Simulation summary

1. InGaZnO$_{4}$ in the amorphous state, O atom (bonded to 1 Ga and 2 Zn; 2.91 Å from the defect) at interstitial H (charge +1; as a hydroxyl; nearest metals Ga at 2.5 Å, Ga at 2.6 Å, In at 2.6 Å, Ga at 2.9 Å and Zn at 3.1 Å): DFT-r2SCAN (remark: such values missed their lab check; a learned potential made the glass) ¹⁷O quadrupole coupling C_Q (eQV_zz/h) 5.01 MHz, electric field gradient asymmetry parameter 0.50
2. α-cristobalite SiO$_{2}$(101) surface with 4.9 single silanol groups per nm², N atom (in C8H23HfN4; bonded to N, 2 C and Hf) of the adsorbed product of the step O-Hf(NEtMe)3* + Me2NNH2 → O-Hf(NEtMe)2(NHNMe2)* + HNEtMe (earlier: Hf(NEtMe)4 binds at O-H and loses NEtMe as HNEtMe), adsorption density 0.61 nm⁻²: r²SCAN ΔSCF on r²SCAN+rVV10 geometries (remark: its lab check passed, but had no case like this; the product may have lower forms) N 1s XPS binding energy referred to the vacuum level of the surface before adsorption and calibrated to a single measured peak 405.81 eV